formula & symmetry & case & functional & result \\
\hline
Hf$_3$ZrBi$_2$P$_2$ & P3m1, no. 156 & - & GGA-PBEsol & average DOS within approximately ±0.2 eV of the Fermi level 0.262 states/eV per atom; polycrystalline shear modulus in the Voigt-Reuss-Hill approximation 68.78 GPa; aggregate Young's modulus Y (VRH) 173.4 GPa; C11 180.9 GPa; C12 78.23 GPa; C13 93.86 GPa \\
TaRh2 & Cmcm & -3.6% biaxial strain in the (010) plane & GGA-PBEsol & average DOS within approximately ±0.2 eV of the Fermi level 0.692 states/eV per atom; strain energy E$_s$ 50.55 meV/atom; direction-averaged in-plane stress σ$_{ip}$ (positive for tension) -15.45 GPa \\
CaPdZn & Imma & - & r²SCAN+rVV10+SOC & average DOS within approximately ±0.2 eV of the Fermi level 0.509 states/eV per atom \\
ScTiCuGa & P4mm, no. 99 & - & OFR2 & average DOS within approximately ±0.2 eV of the Fermi level 0.936 states/eV per atom; mean Fermi speed 1.798 10⁵ m/s \\